First-principles data

compound  space group  case  theory  remark  overall reaction energy per atom removed [eV]
sixfold-coordinated site on GaF$_{3}$(01$\bar{1}$2)  -  reaction Ga* + 3 F* + 2 Zn(C2H5)2(g) → Ga vacancy + GaF(C2H5)2(g) + 2 ZnF(C2H5)(g) at a top Ga atom (originally bonded to 6 F), A = 2.01 nm² per surface cell  ωB97M-V//r²SCAN+rVV10  r2SCAN+rVV10 missed its lab check on which materials etch  3.49
bare CoO(100) surface  -  reaction Co* + 2 H(Me2amd)(g) → Co vacancy holding 2 H + Co(Me2amd)2(g) (Me2amd = N,N'-dimethylacetamidinate) at a top Co atom (originally bonded to 5 O), A = 1.42 nm² per surface cell  rev-vdW-DF2//r²SCAN+rVV10  r2SCAN+rVV10 missed its lab check on which materials etch; a structure isn't fully relaxed; another spin state is close in energy; its electronic state is in doubt  -0.47
Fe(s)  Im-3m  etch reaction Fe(s) + 2 HCl(g) + 2 PMe3(g) → FeCl2(PMe3)2(g) + H2(g)  RPBE//r²SCAN+rVV10  only r2SCAN+rVV10 has a lab check's verdict  -1.40
HfO$_{2}$($\bar{1}$11) (monoclinic, fluorinated surface, 18.3 F/nm²)  -  reaction Hf* + 4 F* + 4 Htfac(g) → Hf vacancy + Hf(tfac)4(g) + 4 HF(g) (tfac = trifluoroacetylacetonate) at a top Hf atom (originally bonded to 6 F; already out on the surface, 6.3 Å from its lattice site), for a reconstructed variant of the surface, lateral cell area 1.31 nm²  r²SCAN+rVV10  this method missed its lab check on which materials etch; the surface has many rebuilt forms, and lower ones may exist; the surface is metastable, as it has a lower form  2.24
SnF$_{4}$(s)  I4/mmm  etch reaction SnF4(s) + Htfac(g) → SnF3(tfac)(g) + HF(g) (tfac = trifluoroacetylacetonate)  HSE06-D3(BJ)//r²SCAN+rVV10  only r2SCAN+rVV10 has a lab check's verdict  1.46
MgO(s)  Fm-3m  etch reaction MgO(s) + 2 HCl(g) + NMe3(g) → MgCl2(NMe3)(g) + H2O(g)  r²SCAN+rVV10  -  0.10
($\bar{1}$11) facet of HfF$_{4}$  -  reaction Hf* + 4 F* + 4 CH3OH(g) → Hf vacancy + Hf(OCH3)4(g) + 4 HF(g) at a top Hf atom (originally bonded to 6 F), A = 1.78 nm² per surface cell  ωB97M-V//r²SCAN+rVV10  r2SCAN+rVV10 missed its lab check on which materials etch  4.73
α-AlF$_{3}$(01$\bar{1}$2) at its sixfold-coordinated site  -  reaction Al* + 3 F* + 2 SiI4(g) → Al vacancy + AlFI2(g) + 2 SiFI3(g) at a top Al atom (originally bonded to 6 F), A = 1.92 nm² per surface cell  rev-vdW-DF2//r²SCAN+rVV10  r2SCAN+rVV10 missed its lab check on which materials etch  4.50